Calculated properties

r²SCAN with semicore states gives an O atom (bonded to 1 In, 1 Ga and 1 Zn at 1.84 to 2.04 Å) in low-density amorphous InGaZnO<sub>4</sub> (5.53 g/cm³) (quenched structure 8, no defects) (remark: such values missed their lab check; a learned potential made the glass) a ¹⁷O C_Q of 5.51 MHz.